{"compound": "baddeleyite-type hafnium dioxide", "system": "fluorine-scandium pair (F(O)–Sc(Hf)), charge -1, spin 1/2, on the O site with 3 Hf at a mean 2.08 Å, about C1 symmetry, nucleus: O with 4 Hf at 2.12 to 2.28 Å, 2.13 Å from the atom with the most spin", "method": "HSE06", "oxygen-17 hyperfine interaction tensor eigenvalue closest to zero [MHz]": 2.19, "¹⁷O principal hyperfine coupling constant (middle by magnitude) [MHz]": 3.45, "¹⁷O A-tensor eigenvalue of largest magnitude [MHz]": -18.4, "core-polarisation term of the isotropic ¹⁷O HFCC [MHz]": 4.15}
{"compound": "the reaction SiHF* → SiF* + H* on Co/Si-terminated CoSi2(110)", "method": "r2SCAN+rVV10//rev-vdW-DF2", "remark": "not checked against measurements", "ΔE_r (each adsorbed species calculated separately) [eV]": -0.68}
{"compound": "tetragonal Ti₂CN", "space_group": "I4₁/amd", "system": "interstitial boron atom (Bᵢ), most stable site, B next to 1 N and 2 C and 1 Ti, B taken from α-rhombohedral B", "method": "RPBE on rescaled r2SCAN geometries", "remark": "not checked against measurements", "heat of solution without zero-point correction [eV]": 3.26}
{"compound": "low quartz (silicon(IV) oxide)", "system": "sulfur-vacancy pair (S(O)–V(Si)), charge +1, spin 1/2, about C1 symmetry, nucleus: Si with 4 O at 1.59 to 1.66 Å, 2.91 Å from the atom with the most spin", "method": "DD-PBE0 on HSE06 geometries", "remark": "this charge is never the stable one; the isotropic part lacks core polarization", "isotropic hyperfine constant a(²⁹Si) [MHz]": -6.21, "axial spin-dipolar term b of the ²⁹Si A-tensor (A∥ = a_iso + 2b) [MHz]": -0.78}
{"compound": "sphalerite (zinc(II) sulfide)", "system": "cadmium substitutional on zinc (Cd(Zn))", "method": "r2SCAN with HSE06 band edges", "only stable charge state [e]": 0.00}
{"compound": "the aqueous cleavage of the Si-N bond of Si(SiH3)3-NHSiH3 (a cluster model of silicon-rich nitride) by H3PO4", "system": "3 further explicit waters, etchant at 1 mol/L, direct path with no adduct", "method": "B3LYP-D4/C-PCM", "remark": "this method missed its lab check; rough, as its top isn't a saddle; ωB97M-V's Si-N barriers are far below those from measured etch rates", "ΔG at 25 °C from the lower to the upper of the two points defining the ωB97M-V barrier [kJ/mol]": 65.0}
{"compound": "corundum (aluminium oxide)", "system": "carbon-yttrium pair (C(O)–Y(Al)), charge +3, spin 1/2, about C1 symmetry, nucleus: O with 4 Al at 1.84 to 2.00 Å, 2.57 Å from the atom with the most spin", "method": "r2SCAN on HSE06 geometries", "¹⁷O nuclear quadrupole coupling e²Qq/h [MHz]": 2.73, "Voronoi spin population of the atom [electrons]": 0.032}
{"compound": "β-Si₃N₄(0001) surface with 6.0 F atoms and 6.0 NH groups per nm²", "system": "etch step (*N)2SiF2 + HCl(g) → (*N)SiClF2 + *NH (HCl breaking the Si-N back bond; once the site has reacted with 1 HF; the site also has a dative bond to *NH2), supercell cross-section 1.50 nm²", "method": "r2SCAN+rVV10", "remark": "one edge is a state of the slab's back", "theoretical band gap of the thin slab before the reaction step, including surface states [eV]": 4.61, "theoretical HOMO–LUMO gap of the thin slab at the transition state, including surface states [eV]": 4.61}
{"compound": "rhombohedral perovskite lanthanum aluminum oxide", "system": "tungsten substitutional on aluminum (W(Al)), dopant-favourable growth limit, (Δμ_W, Δμ_Al) = (0, -3.34) eV with respect to the elements", "method": "r2SCAN with HSE06 band edges", "remark": "not checked against measurements", "defect formation energy ΔH_D,q (q = +3, E_F = E_V) [eV]": -7.95, "defect formation energy ΔH_D,q (q = +2, E_F = E_V) [eV]": -4.94, "defect formation energy ΔH_D,q (q = +1, E_F = E_V) [eV]": -1.46, "defect formation energy ΔH_D,q (q = 0, E_F = E_V) [eV]": 2.51, "defect formation energy ΔH_D,q (q = -1, E_F = E_V) [eV]": 7.75, "formation energy ΔE_f with the Fermi level at the center of the bandgap [eV]": 0.03}
{"compound": "amorphous In-Ga mixed oxide with a molar In-to-Ga ratio of 1:2", "system": "O atom (neighbours Ga at 1.85 Å (which has 4 O), Ga at 1.89 Å (4 O), Ga at 2.05 Å (5 O); 2.8 Å from the defect) at an O vacancy (charge +2; the missing O was bonded to 1 In and 2 Ga; nearest metals In at 2.1 Å, Ga at 2.2 Å, Ga at 2.4 Å, Ga at 3.0 Å and Ga at 3.7 Å), spectral broadening 1 eV, measured ZnO peak used as the energy calibration standard", "method": "r2SCAN with a full core hole", "remark": "such values missed their lab check; a learned potential made the glass; includes a lasting rearrangement of the glass", "O K-edge onset energy (σ = 0.25 Mb) [eV]": 532.20, "E_centroid (O K-edge XAS, 528–548 eV) [eV]": 538.93, "oxygen K-edge absorption peak energy (1st of 4 peaks) [eV]": 534.5, "E_peak (O K-edge XAS, 2nd of 4 peaks) [eV]": 539.8, "energy of the 3rd of 4 peaks in the O K-edge XAS spectrum [eV]": 541.3, "4th peak energy in O K-XANES (of 4 peaks) [eV]": 546.5}
{"compound": "bare RuAl(110)", "system": "ordered monolayer of the thiol C18H38S (R-SH → RS* + ½ H2, R = octadecyl)", "method": "optB88-vdW on rev-vdW-DF2 geometries", "remark": "not checked against measurements; r2SCAN+rVV10's magnetism here may be an artefact; a small difference, which magnifies errors", "reaction energy ΔE_r per molecule inserted into the monolayer (from 3.19 to 3.99 molecules/nm², negative if downhill) [eV]": -4.4, "reaction energy ΔE_r per molecule inserted into the monolayer (from 3.99 to 5.32 molecules/nm², negative if downhill) [eV]": -3.3}
{"compound": "all-amorphous Al₂O₃-on-In₃GaZn₂O₈ stack", "system": "O atom (bonded to 3 Al at 1.79 to 1.92 Å; 2.7 Å from the defect's centre; 5.4 Å into the amorphous Al2O3 from the other interface) at an O vacancy with added F (charge +1; 5.1 Å into the amorphous Al2O3 from the interface) in a stack", "method": "PBEsol ΔSCF on HSE06 geometries", "remark": "atoms' shifts narrowly missed their lab check; one small model of the interface", "O 1s XPS peak shift toward higher binding energy from the average position inside the amorphous Al₂O₃ before the defect is introduced [eV]": 0.79, "O 1s initial-state shift with respect to the average binding energy in the interior of the amorphous Al₂O₃ without the defect [eV]": 0.83, "ΔBE(O 1s), final-state component, w.r.t. avg. BE inside defect-free a-Al₂O₃ [eV]": -0.04}
{"compound": "antipolar orthorhombic (Pbca) HfO2 with La on 12.5% of the cation sites and compensating vacancies on 3.12% of the O sites, with the dopants filling adjacent cation planes in turn, normal to the polar phase's a axis", "system": "unstrained Hf₂₈La₄O₆₂ supercell", "method": "r²SCAN", "remark": "not checked against measurements", "shortest cell edge in the pseudocubic setting [Å]": 5.077, "intermediate pseudocubic lattice parameter [Å]": 5.138, "longest pseudocubic lattice constant [Å]": 5.312}
{"compound": "gaseous Hmmp", "system": "name: 1-methoxy-2-methyl-2-propanol", "method": "binary-encounter-Bethe (BEB) theory on G0W0 levels//ωB97X-D3(BJ)", "remark": "not checked against measurements", "electron ionization (EI) cross-section peak energy [eV]": 80}
{"compound": "(2×1)-reconstructed Si(100) surface with one Si–NH₂ and one Si–H per dimer, all Si–NH₂ on the same side of the row", "system": "O atom (in CH2O2; bonded to H and C) of reacted HCOOH (inserted into a surface Si-Si bond), θ = 0.85 nm⁻²", "method": "HSE06 ΔSCF on r2SCAN+rVV10 geometries", "remark": "not checked against measurements; other products may be lower", "O 1s CLS vs. gaseous HCOOH (O site bonded to H and C) [eV]": -3.94}
{"compound": "one additional Br atom incorporated in an amorphous WN matrix", "system": "in one cell, at the most stable site, with nearby atoms W 2.62, W 2.65, N 2.77, N 2.97, W 2.99, W 3.03, W 3.06, W 3.10, W 3.26, W 3.27 Å away, without zero-point energy", "method": "r²SCAN", "remark": "not checked against measurements; the glass itself settled at a site, which makes this unsure; a most stable site has a host atom moved to another place, and a lower one may have been missed; a learned potential made the glass", "E_sol (most stable site, per atom, vs. Br₂ gas) [eV]": -0.33}
{"compound": "Hf₀.₅Zr₀.₅O₂:(Ge,Ti) in the polar Pca2₁ phase, on 3.12% and 3.12% of cation sites respectively", "system": "zero external stress, single Hf₁₅Zr₁₅GeTiO₆₄ SQS cell, lowest-lying free (unconstrained) switching path found, 32-f.u. cell", "method": "LDA", "remark": "not checked against measurements; may be too low; the saddle is unconfirmed", "switching barrier E_b [meV per formula unit]": 26.8}
{"compound": "surface reaction Mo((CH₃)₃CN)2(N(CH₃)₂)2* -> Mo((CH₃)₃CN)2(N(CH₃)₂)* + N(CH₃)₂* on CH₃/Mo(110) at 5.7 CH₃ per nm²", "system": "cell cross-section 1.75 nm^2", "method": "RPBE//rev-vdW-DF2", "remark": "the saddle has no imaginary mode on a rigid slab; getting through the layer probably has a higher barrier", "transition-state energy referenced to the vapour-phase reactant [eV]": 4.88}
{"compound": "bare wurtzite ZnO(10-10)", "system": "reaction SiCl4 → SiCl3* + Cl* (dissociative adsorption), slab area 1.34 nm² per cell", "method": "r2SCAN+rVV10", "remark": "charges from the smooth valence density", "adsorbed-product Bader charge summed over the atoms from the gas [e]": 0.21}
{"compound": "wurtzite gallium mononitride", "system": "fluorine-hydrogen pair (F(N)–Hᵢ), μ_tot(q = +3) = 0 μB, μ_tot(q = +2) = 1 μB", "method": "HISS", "remark": "one charge is never the lowest (negative U); the pair isn't bound at some charges; one vibration describes it poorly; from an extrapolated curve; such barriers missed their lab check, and real ones can be far lower", "classical activation energy for electron capture at charge +3, from the CC diagram [eV]": 0.00, "Marcus barrier height for electron trapping at the defect with charge +3 [eV]": 0.01, "Marcus activation energy for hole capture by the defect in charge state +2 [eV]": 0.77}
{"compound": "beta-gallia", "space_group": "C2/m", "system": "cobalt substitutional on gallium (Co(Ga)), 6-fold O-coordinated Ga site, mean distance 2.00 Å, total magnetic moment 1 μB for q = +1 and 0 μB for q = 0", "method": "r²SCAN", "remark": "the spin is unsure; a lower electronic state was found", "ΔQ (+1/0) [amu^½ Å]": 1.04, "maximum displacement of any atom between the q = +1 and q = 0 geometries [Å]": 0.05}
{"compound": "initially clean rutile TiO₂(110) with 5.2 O atoms per nm² each replaced by 2 Br atoms", "system": "reaction O(surface) + 2 HBr(g) → 2 Br(surface) + H2O(g), 1.15 nm^2 surface supercell", "method": "(RPA+rSE)@PBEsol//r2SCAN+rVV10", "remark": "not checked against measurements; a rebuilt layer, which a real surface needn't reach; rSE may overbind here; sensitive to the slab's thickness", "mean reaction energy between zero coverage and this coverage [eV]": -0.75}
{"compound": "a Ga vacancy near the interface of SiO2 on GaN(1-100)", "system": "3.4 Å into the GaN from interface 2, at a site bonded to 4 N", "method": "TASK", "remark": "one site in one model; the same calculation in HSE06 missed its lab check", "(0/-1) charge transition level above the VBM of GaN [eV]": 1.01, "(-1/-2) charge transition level above the VBM of GaN [eV]": 1.43, "(-2/-3) charge transition level above the VBM of GaN [eV]": 2.04}
{"compound": "tetragonal copper dialuminide (CuAl₂)", "space_group": "I4/mcm", "system": "Cl at a vacancy of Al near Al on Cu's site", "method": "r²SCAN", "relaxation volume in a 192-site supercell [Å3]": 22.9, "minimum interatomic distance between the defect atom and Al [Å]": 2.38}
{"compound": "cubic indium monophosphide (InP)", "space_group": "F4̄3m", "system": "Ge substituting for P at the P core of a 90° Shockley partial, Burgers vector 1/6⟨112⟩, line along ⟨110⟩, glide plane (111), core structure: glide set, with the double-period reconstruction, one defect per 16.7 Å of line", "method": "r²SCAN", "d_NN(Ge), bulk, q = -1 [Å]": 2.56, "net charge on the germanium atom from Löwdin population analysis, for the bulk defect with total charge -1 [e]": -0.38}
{"compound": "nitrided SiO2 on the polar faces of 4H-SiC", "system": "Si atom (bonded to 4 C at 1.86 to 1.95 Å; 2.5 Å from the defect's centre; 0.7 Å into the 4H-SiC from the interface at the Si face (0001) of 4H-SiC) at interstitial H (charge 0; spin moment 1 μB; 1.1 Å into the amorphous SiO2 from the interface at the Si face (0001) of 4H-SiC) in a stack", "method": "r2SCAN ΔSCF on HSE06 geometries", "remark": "atoms' shifts narrowly missed their lab check; one small model of the interface; the mean of any spin-split line; the frozen core made Si's shifts 12% too large in test molecules", "Si 2p BE shift (reference: mean peak position inside defect-free 4H-SiC) [eV]": -0.05}
{"compound": "(Sr, Ge)-codoped w-GaN with Sr on 4.17% and Ge on 4.17% of cation sites", "system": "zero stress, one Ga₄₄Sr₂Ge₂N₄₈ special quasirandom structure (SQS)", "method": "PBEsol", "remark": "not checked against measurements", "unit-cell edge length a [Å]": 3.211, "lattice parameter c [Å]": 5.225}
{"compound": "bare (100)-oriented germanium surface with asymmetric dimers in a primitive (2×2) pattern", "system": "C atom (bonded to 3 H and C; one of 2 alike) of intact adsorbed Ru(EtCp)2, θ = 0.78 nm⁻²", "method": "PBEsol ΔSCF on r2SCAN+rVV10 geometries", "remark": "its lab check passed, but had no case like this; partly dissociated, with a bond stretched by over 18%", "C 1s core ionization energy (relative to the vacuum level of the surface with no adsorbate, calibrated using one experimental peak) [eV]": 289.88}
{"compound": "wurtzite-type Zn₀.₆₇Mg₀.₃₃O(0001) capacitor with C-terminated TiC(111) electrodes at zero bias", "system": "single-domain film 8 cation planes thick, less abundant cation ordered in zigzag chains, TiC in the rock-salt structure strained to match the film", "method": "RPBE on r2SCAN+rVV10 geometries", "remark": "the same calculation in HSE06 missed its lab check; the electrode is strained by up to 6.1%; an electrode reconstructed; an interface reacted; a band edge may be pinned at the Fermi level", "electron barrier height for polarization directed away from the interface [eV]": 1.36, "electron barrier height for polarization directed toward the interface [eV]": 0.21, "Schottky barrier for holes Φ_Bp (P away from the contact) [eV]": 0.50, "E_F − E_V at the interface that the polarisation points towards [eV]": 1.65}
{"compound": "amorphous phase of In-Ga-Zn-O with 1:3:6 cation stoichiometry", "system": "metal with a share of the trapped electrons at an O vacancy holding one H (charge -1; with two electrons trapped on metals)", "method": "LAK on r2SCAN geometries", "remark": "such values missed their lab check; a learned potential made the glass; most sites may ionize in a larger cell; some sites include a lasting rearrangement of the glass; most sites are probably less stable than at charge +1", "mean absolute ⁶⁷Zn NQCC (C_Q) across 21 sites where that atom is Zn [MHz]": 26.3, "smallest absolute ⁶⁷Zn NQCC (C_Q) of 21 sites with Zn in that position [MHz]": 8.7, "highest absolute value of C_Q(⁶⁷Zn) across 21 Zn-occupied sites [MHz]": 50.5, "variability (1 SD) in the magnitude of the ⁶⁷Zn QCC (C_Q) across 21 Zn-occupied sites [MHz]": 11.0}
{"compound": "2H-MoTe2 (P63/mmc) with Br on 6.25% of the Te sites (1.6×10²¹ cm⁻³)", "system": "bulk layered crystal, periodic array of neutral dopants, at the undoped r2SCAN+rVV10 lattice, site symmetry m, no spin-orbit coupling", "method": "HSE06 on r2SCAN+rVV10 geometries", "remark": "not checked against measurements; another form is close in energy, and other methods may prefer it", "theoretical center of gravity of the majority-spin in-gap impurity band relative to the valence-band maximum [eV]": 0.33, "theoretical lower edge of the majority-spin in-gap impurity band relative to the VBM [eV]": 0.10, "theoretical in-gap impurity band (IB) upper edge for majority spin (VBM = 0) [eV]": 0.47, "fractional occupation of the majority-spin impurity band in the band gap [%]": 100, "Br contribution to the majority-spin impurity band in the band gap [%]": 4, "combined contribution of the sites adjacent to the Br dopant to the spin-majority defect band in the gap [%]": 65}
{"compound": "the aqueous cleavage of the Ge-N bond of GeF3-NHGe(OH)3 (a cluster model of the oxidised surface of a nitride of Ge) by OH⁻", "system": "3 further explicit waters, etchant at 1 mol/L, associative path", "method": "r2SCAN-D4/SMD//B3LYP-D4", "remark": "this method missed its lab check", "Gibbs free energy of activation ΔG‡ at 25 °C for the greatest climb from the reactants or any previously reached minimum [kJ/mol]": 28.0, "log₁₀(k_TST/s⁻¹) per bond (25 °C, [etchant] = 1 M)": 7.9}